Simulation summary

Q: What does ωB97M-V/SMD//B3LYP-D4 give for the third transition state in the aqueous cleavage of the Si-O bond of SiF3-OSi(OH)3 (a cluster model of SiO2) by H2SO4 (3 further explicit waters, etchant at 1 mol/L, its parts already together, associative path; at this point: H transfer)?
A: The Wiberg bond index of the Si–O bond to the leaving group is 0.41, the IAO partial charge of the central Si is 1.96 e and the charge of the departing O atom in the intrinsic atomic orbital basis is -0.89 e.

Task: estimate the ωB97M-V/SMD//B3LYP-D4 result for the third transition state in the aqueous cleavage of the Si-O bond of Si(OSiH3)F2-OSiH3 (a cluster model of SiO2) by HF with H3O⁺ (3 further explicit waters, etchant at 1 mol/L, its parts already together, associative path; at this point: Si-O breaks).
Answer: Wiberg bond index of the Si–O bond to the leaving group 0.22, IAO partial charge of the central Si 2.07 e and charge of the departing O atom in the intrinsic atomic orbital basis -0.86 e

Task: estimate the ωB97M-V/SMD//B3LYP-D4 result for the first transition state in the aqueous cleavage of the Si-O bond of Si(NHSiH3)(OSiH3)(OH)-OSiH3 (a cluster model of silicon oxynitride) by F⁻ (3 further explicit waters, etchant at 1 mol/L, associative path; at this point: Si-F forms).
Answer: Wiberg bond index of the Si–O bond to the leaving group 0.69, IAO partial charge of the central Si 1.86 e, charge of the departing O atom in the intrinsic atomic orbital basis -1.01 e and Wiberg bond index (WBI) for the incipient Si–F bond 0.18

Q: What does ωB97M-V/SMD//B3LYP-D4 give for the fourth transition state in the aqueous cleavage of the Si-O bond of SiF3-OSi(OH)F2 (a cluster model of SiO2) by HF with H3O⁺ (3 further explicit waters, etchant at 1 mol/L, its parts already together, associative path; at this point: Si-O breaks)?
A: The Wiberg bond index of the Si–O bond to the leaving group is 0.04, the IAO partial charge of the central Si is 2.08 e and the charge of the departing O atom in the intrinsic atomic orbital basis is -0.90 e.

Q: What does ωB97M-V/SMD//B3LYP-D4 give for the first intermediate in the aqueous cleavage of the Si-O bond of Si(CH3)(OH)2-OSi(OH)3 (a cluster model of a low-k organosilicate) by HF with H3O⁺ (3 further explicit waters, etchant at 1 mol/L, its parts already together, associative path; at this point: adduct)?
A: The Wiberg bond index of the Si–O bond to the leaving group is 0.68, the IAO partial charge of the central Si is 1.84 e, the charge of the departing O atom in the intrinsic atomic orbital basis is -1.02 e and the Wiberg bond index of the newly formed Si–F bond is 0.50.

Q: What does ωB97M-V/SMD//B3LYP-D4 give for the third transition state in the aqueous cleavage of the Si-O bond of Si(OH)3-OSiH3 (a cluster model of SiO2) by HF with H3O⁺ (3 further explicit waters, etchant at 1 mol/L, its parts already together, associative path; at this point: Si-O breaks)?
A: The Wiberg bond index of the Si–O bond to the leaving group is 0.20, the IAO partial charge of the central Si is 1.97 e and the charge of the departing O atom in the intrinsic atomic orbital basis is -0.88 e.

Q: What does ωB97M-V/SMD//B3LYP-D4 give for the first transition state in the aqueous cleavage of the Si-O bond of Si(OH)-O at a corner of the cage Si4O6, whose other corners bear H (a cluster model of SiO2) by water (3 further explicit waters, in pure water, associative path; at this point: Si-O forms)?
A: The Wiberg bond index of the Si–O bond to the leaving group is 0.66, the IAO partial charge of the central Si is 1.89 e, the charge of the departing O atom in the intrinsic atomic orbital basis is -1.01 e and the Wiberg bond index (WBI) for the incipient Si–O bond is 0.21.

Task: estimate the ωB97M-V/SMD//B3LYP-D4 result for the first transition state in the aqueous cleavage of the Si-O bond of Si(OH)3-OAs(OH)2 (a cluster model of arsenic-doped oxide) by water (helped by H3PO4) (3 further explicit waters, etchant at 1 mol/L, associative path; at this point: Si-O forms).
Answer: Wiberg bond index of the Si–O bond to the leaving group 0.71, IAO partial charge of the central Si 1.88 e, charge of the departing O atom in the intrinsic atomic orbital basis -0.96 e and Wiberg bond index (WBI) for the incipient Si–O bond 0.24

Task: estimate the ωB97M-V/SMD//B3LYP-D4 result for the fifth intermediate in the aqueous cleavage of the Si-O bond of Si(OSiH3)F2-OSiH3 (a cluster model of SiO2) by acid hydrolysis with H3O⁺ (3 further explicit waters, etchant at 1 mol/L, associative path; at this point: adduct).
Answer: Wiberg bond index of the Si–O bond to the leaving group 0.39, IAO partial charge of the central Si 1.99 e and charge of the departing O atom in the intrinsic atomic orbital basis -0.83 e

Q: What does ωB97M-V/SMD//B3LYP-D4 give for the intermediate in the aqueous cleavage of the Si-O bond of Si(CH3)(OH)2-OSiH3 (a cluster model of a low-k organosilicate) by H2PO4⁻ (3 further explicit waters, etchant at 1 mol/L, associative path; at this point: adduct)?
A: The Wiberg bond index of the Si–O bond to the leaving group is 0.51, the IAO partial charge of the central Si is 1.76 e and the charge of the departing O atom in the intrinsic atomic orbital basis is -1.02 e.

Q: What does ωB97M-V/SMD//B3LYP-D4 give for the third transition state in the aqueous cleavage of the Si-O bond of Si(OH)3-OH by NH3 (3 further explicit waters, etchant at 1 mol/L, associative path; at this point: Si-O breaks and H transfer)?
A: The Wiberg bond index of the Si–O bond to the leaving group is 0.36, the IAO partial charge of the central Si is 1.84 e and the charge of the departing O atom in the intrinsic atomic orbital basis is -0.72 e.

Task: estimate the ωB97M-V/SMD//B3LYP-D4 result for the second intermediate in the aqueous cleavage of the Si-O bond of Si(OH)3-OH by HF with acetic acid (3 further explicit waters, etchant at 1 mol/L, its parts already together, associative path; at this point: adduct).
Answer: Wiberg bond index of the Si–O bond to the leaving group 0.70, IAO partial charge of the central Si 1.94 e, charge of the departing O atom in the intrinsic atomic orbital basis -0.88 e and Wiberg bond index of the newly formed Si–F bond 0.51

Q: What does ωB97M-V/SMD//B3LYP-D4 give for the third transition state in the aqueous cleavage of the Si-O bond of Si(OSiH3)2F-OSiH3 (a cluster model of SiO2) by water (helped by F⁻) (3 further explicit waters, etchant at 1 mol/L, associative path; at this point: Si-O breaks and H transfer)?
A: The Wiberg bond index of the Si–O bond to the leaving group is 0.37, the IAO partial charge of the central Si is 1.91 e and the charge of the departing O atom in the intrinsic atomic orbital basis is -0.90 e.

Task: estimate the ωB97M-V/SMD//B3LYP-D4 result for the second intermediate in the aqueous cleavage of the Si-O bond of Si(OH)3-OSi(OH)3 (a cluster model of SiO2) by acid hydrolysis with H3O⁺ (4 further explicit waters, etchant at 1 mol/L, associative path; at this point: adduct).
Answer: Wiberg bond index of the Si–O bond to the leaving group 0.41, IAO partial charge of the central Si 1.89 e and charge of the departing O atom in the intrinsic atomic orbital basis -0.87 e

Q: What does ωB97M-V/SMD//B3LYP-D4 give for the first transition state in the aqueous cleavage of the Si-O bond of SiF3-OGe(OH)3 (a cluster model of SiGe's oxide) by water (3 further explicit waters, in pure water, associative path; at this point: Si-O forms)?
A: The Wiberg bond index of the Si–O bond to the leaving group is 0.78, the IAO partial charge of the central Si is 2.07 e, the charge of the departing O atom in the intrinsic atomic orbital basis is -0.99 e and the Wiberg bond index (WBI) for the incipient Si–O bond is 0.22.

Task: estimate the ωB97M-V/SMD//B3LYP-D4 result for the intermediate minimum on the reaction profile for Si–O scission by OH⁻ in the water-solvated SiO₂ model cluster Si(OH)₃-OSi(OH)₃ (1 further explicit water, etchant at 1 mol/L, associative path; at this point: adduct).
Answer: Wiberg bond index of the Si–O bond to the leaving group 0.54, IAO partial charge of the central Si 1.87 e and charge of the departing O atom in the intrinsic atomic orbital basis -1.05 e

Task: estimate the ωB97M-V/SMD//B3LYP-D4 result for the second transition state in the aqueous cleavage of the Si-O bond of Si(CH(CH3)2)(OH)2-OSiH3 (a cluster model of a low-k film or a silane's monolayer) by OH⁻ (3 further explicit waters, etchant at 1 mol/L, associative path; at this point: Si-O breaks).
Answer: Wiberg bond index of the Si–O bond to the leaving group 0.25, IAO partial charge of the central Si 1.76 e and charge of the departing O atom in the intrinsic atomic orbital basis -1.05 e

Q: What does ωB97M-V/SMD//B3LYP-D4 give for the second transition state in the aqueous cleavage of the Si-O bond of Si(OH)F2-OSiH3 (a cluster model of SiO2) by HF with H3PO4 (3 further explicit waters, etchant at 1 mol/L, its parts already together, associative path; at this point: H transfer)?
A: The Wiberg bond index of the Si–O bond to the leaving group is 0.45, the IAO partial charge of the central Si is 2.02 e and the charge of the departing O atom in the intrinsic atomic orbital basis is -0.90 e.

Task: estimate the ωB97M-V/SMD//B3LYP-D4 result for the fourth intermediate in the aqueous cleavage of the Si-O bond of Si(OH)F2-OSiH3 (a cluster model of SiO2) by two HF (3 further explicit waters, etchant at 1 mol/L, its parts already together, associative path; at this point: adduct).
Answer: Wiberg bond index of the Si–O bond to the leaving group 0.51, IAO partial charge of the central Si 1.98 e and charge of the departing O atom in the intrinsic atomic orbital basis -0.97 e

Task: estimate the ωB97M-V/SMD//B3LYP-D4 result for the second intermediate in the aqueous cleavage of the Si-O bond of SiF3-OSi(CH3)3 (a cluster model of a silylated oxide or low-k film) by HF2⁻ (3 further explicit waters, etchant at 1 mol/L, associative path; at this point: adduct).
Answer: Wiberg bond index of the Si–O bond to the leaving group 0.40, IAO partial charge of the central Si 2.00 e and charge of the departing O atom in the intrinsic atomic orbital basis -0.82 e

Task: estimate the ωB97M-V/SMD//B3LYP-D4 result for TS2 for Si–O bond cleavage in Si(OH)₃-OSiH₃ (SiO₂ cluster model) by aqueous OH⁻ (3 further explicit waters, etchant at 1 mol/L, associative path; at this point: Si-O breaks).
Answer: Wiberg bond index of the Si–O bond to the leaving group 0.24, IAO partial charge of the central Si 1.89 e and charge of the departing O atom in the intrinsic atomic orbital basis -1.05 e

Q: What does ωB97M-V/SMD//B3LYP-D4 give for the intermediate in the aqueous cleavage of the Si-O bond of Si(OSiH3)2(SiH3)-OSiH3 (a cluster model of silicon's native oxide) by water (3 further explicit waters, in pure water, associative path; at this point: adduct)?
A: The Wiberg bond index of the Si–O bond to the leaving group is 0.44, the IAO partial charge of the central Si is 1.50 e and the charge of the departing O atom in the intrinsic atomic orbital basis is -0.98 e.

Q: What does ωB97M-V/SMD//B3LYP-D4 give for the first intermediate in the cleavage of the Si–O bond of the SiO₂ cluster model Si(OSiH₃)F₂-OSiH₃ by H₃PO₄ in aqueous solution (3 further explicit waters, etchant at 1 mol/L, associative path; at this point: adduct)?
A: The Wiberg bond index of the Si–O bond to the leaving group is 0.66, the IAO partial charge of the central Si is 1.96 e and the charge of the departing O atom in the intrinsic atomic orbital basis is -0.99 e.

Task: estimate the ωB97M-V/SMD//B3LYP-D4 result for the first intermediate in the cleavage of the Si–O bond of the SiO₂ cluster model Si(OSiH₃)₂Cl-OSiH₃ by HF₂⁻ in water (3 further explicit waters, etchant at 1 mol/L, associative path; at this point: adduct).
Answer: Wiberg bond index of the Si–O bond to the leaving group 0.73, IAO partial charge of the central Si 1.82 e, charge of the departing O atom in the intrinsic atomic orbital basis -1.01 e and Wiberg bond index of the newly formed Si–F bond 0.47